Simulation summary

r2SCAN run on Ti4NiGa3 (space group Pmm2) finished: mean Bader basin volume (Ti) = 11.7 Å³, mean Bader basin volume (Ni) = 17.8 Å³, mean Bader basin volume (Ga) = 19.4 Å³
r2SCAN run on CuGa12Al6 (space group R-3) finished: mean Bader basin volume (Cu) = 14.1 Å³, mean Bader basin volume (Ga) = 21.1 Å³, mean Bader basin volume (Al) = 12.7 Å³
r2SCAN+rVV10 run on monoclinic C4H10INO (space group P21/c, No. 14) finished: mean Bader basin volume (C) = 7.8 Å³, mean Bader basin volume (H) = 5.8 Å³, mean Bader basin volume (O) = 13.9 Å³, mean Bader basin volume (N) = 10.2 Å³, mean Bader basin volume (I) = 54.1 Å³
r2SCAN run on monoclinic Na2VO6P (space group P21/c, No. 14) finished: mean Bader basin volume (Na) = 9.1 Å³, mean Bader basin volume (V) = 7.1 Å³, mean Bader basin volume (P) = 2.9 Å³, mean Bader basin volume (O) = 17.4 Å³
r2SCAN+rVV10 run on K6MgS4 (space group P63mc) finished: mean Bader basin volume (K) = 22.2 Å³, mean Bader basin volume (Mg) = 6.3 Å³, mean Bader basin volume (S) = 42.1 Å³
r2SCAN+rVV10 run on hexagonal MoW2Te2S4 (space group P-6m2, No. 187) finished: mean Bader basin volume (W) = 13.3 Å³, mean Bader basin volume (Mo) = 15.0 Å³, mean Bader basin volume (Te) = 26.9 Å³, mean Bader basin volume (S) = 23.3 Å³
r2SCAN run on tetragonal AuIr4Sc5 (space group P4/mmm, No. 123) finished: mean Bader basin volume (Sc) = 9.8 Å³, mean Bader basin volume (Ir) = 24.2 Å³, mean Bader basin volume (Au) = 25.7 Å³
r2SCAN run on triclinic K3ReO2C4N4 (space group P-1, No. 2) finished: mean Bader basin volume (K) = 21.2 Å³, mean Bader basin volume (Re) = 11.6 Å³, mean Bader basin volume (C) = 12.3 Å³, mean Bader basin volume (O) = 17.6 Å³, mean Bader basin volume (N) = 24.5 Å³
r2SCAN run on TaNb2Sb (space group P42/mmc) finished: mean Bader basin volume (Ta) = 17.6 Å³, mean Bader basin volume (Nb) = 16.5 Å³, mean Bader basin volume (Sb) = 22.9 Å³
r2SCAN+rVV10 run on rhombohedral Gd2TeI2 (space group R-3m, No. 166) finished: mean Bader basin volume (Gd) = 19.8 Å³, mean Bader basin volume (Te) = 38.8 Å³, mean Bader basin volume (I) = 47.6 Å³
r2SCAN run on trigonal V2GaBiO8 (space group P-3m1, No. 164) finished: mean Bader basin volume (Bi) = 17.5 Å³, mean Bader basin volume (Ga) = 6.9 Å³, mean Bader basin volume (V) = 7.6 Å³, mean Bader basin volume (O) = 15.5 Å³
r2SCAN+U run on rhombohedral ZnTiWP3O12 (space group R3c, No. 161) finished: mean Bader basin volume (Zn) = 10.3 Å³, mean Bader basin volume (Ti) = 7.2 Å³, mean Bader basin volume (W) = 12.9 Å³, mean Bader basin volume (P) = 2.8 Å³, mean Bader basin volume (O) = 15.3 Å³
r2SCAN run on trigonal Sn2AuPd2 (space group P-3m1, No. 164) finished: mean Bader basin volume (Pd) = 18.3 Å³, mean Bader basin volume (Au) = 21.5 Å³, mean Bader basin volume (Sn) = 20.3 Å³
r2SCAN run on cubic PdFe15 (space group Pm-3m, No. 221) finished: mean Bader basin volume (Fe) = 11.7 Å³, mean Bader basin volume (Pd) = 16.3 Å³
r2SCAN run on tetragonal RhNi2Sb (space group P4/mmm, No. 123) finished: mean Bader basin volume (Ni) = 11.2 Å³, mean Bader basin volume (Rh) = 15.5 Å³, mean Bader basin volume (Sb) = 15.9 Å³
r2SCAN run on orthorhombic Ir3HfMg2 (space group Cmmm, No. 65) finished: mean Bader basin volume (Mg) = 4.9 Å³, mean Bader basin volume (Hf) = 11.6 Å³, mean Bader basin volume (Ir) = 24.0 Å³
r2SCAN+U run on manganoblödite (Na2Mn(SO4)2·4H2O) finished: mean Bader basin volume (Na) = 8.8 Å³, mean Bader basin volume (Mn) = 10.2 Å³, mean Bader basin volume (H) = 1.7 Å³, mean Bader basin volume (S) = 3.6 Å³, mean Bader basin volume (O) = 17.0 Å³
r2SCAN run on tetragonal Ir9RhNb2 (space group P4/mmm, No. 123) finished: mean Bader basin volume (Nb) = 10.9 Å³, mean Bader basin volume (Rh) = 13.0 Å³, mean Bader basin volume (Ir) = 15.6 Å³
r2SCAN+U run on rhombohedral Mn2LiSbO6 (space group R3, No. 146) finished: mean Bader basin volume (Li) = 3.3 Å³, mean Bader basin volume (Mn) = 8.3 Å³, mean Bader basin volume (Sb) = 9.0 Å³, mean Bader basin volume (O) = 13.2 Å³
r2SCAN run on monoclinic MgTlPS4 (space group P21/m, No. 11) finished: mean Bader basin volume (Tl) = 30.9 Å³, mean Bader basin volume (Mg) = 6.3 Å³, mean Bader basin volume (P) = 9.6 Å³, mean Bader basin volume (S) = 29.2 Å³
r2SCAN run on Sb2(HPO3)3 (space group P-1) finished: mean Bader basin volume (Sb) = 20.0 Å³, mean Bader basin volume (H) = 10.3 Å³, mean Bader basin volume (P) = 3.7 Å³, mean Bader basin volume (O) = 16.3 Å³
r2SCAN run on tetragonal CuCaF4 (space group I4/mcm, No. 140) finished: mean Bader basin volume (Ca) = 11.2 Å³, mean Bader basin volume (Cu) = 10.1 Å³, mean Bader basin volume (F) = 13.3 Å³
r2SCAN run on cubic Ga7Ni16Sc6 (space group Fm-3m, No. 225) finished: mean Bader basin volume (Sc) = 11.5 Å³, mean Bader basin volume (Ni) = 14.3 Å³, mean Bader basin volume (Ga) = 13.3 Å³
r2SCAN run on Li5Sn2 (space group R-3m) finished: mean Bader basin volume (Li) = 4.0 Å³, mean Bader basin volume (Sn) = 53.1 Å³